Calculations on breakdown of CCCHCO already adsorbed on ruthenium (10-11) into CHCC* and CO* with r²SCAN+rVV10//rev-vdW-DF2 (remark: not checked against measurements) yield a reaction energy with each species adsorbed separately of -0.79 eV.